{"formula": "initially bare TiN(100) surface with N replaced by 2 O (1.4 per nm²)", "case": "recoil ejection of TiO from the surface, collective kick of the TiO unit (shared ligands in) along the surface normal, outward, 4 Ti–N and 4 O–Ti bonds to the surface, Ti at −2.24 Å relative to the highest atom, 0.71 nm² cell, 0 K", "xc": "DFT (r2SCAN)", "mean Bader charge of the Ti bonded to it (before the kick) [e]": 1.83}